- NH2/NH-terminated β-Si3N4(0001) with 6.0 NH2 nm⁻² and 6.0 NH nm⁻², N atom (in CH5AlN; bonded to 2 H and Al; accepting 3 H bonds from N) of the adsorbed product of the step N-AlMe2* + NH3 → N-AlMe(NH2)* + CH4 (earlier: AlMe3 monomer binds at N-H and loses Me as CH4), θ = 0.67 nm⁻²: PBEsol ΔSCF on r2SCAN+rVV10 geometries (remark: its lab check passed, but had no case like this; the product may have lower forms) N 1s core-level binding energy (CLBE, from the surface's pre-adsorption vacuum level, aligned to one measured peak) 401.81 eV, ΔEB(N 1s) relative to the substrate line 1.26 eV